Calculated properties

In4SbBi3 in Pmma, +2.25% shear strain between [100] and [001] by DFT-PBE -> shear stress 0.358 GPa